{"compound": "VCu₂O₅", "space_group": "Pnnm", "method": "r2SCAN+U", "theoretical density [g/cm^3]": 4.08}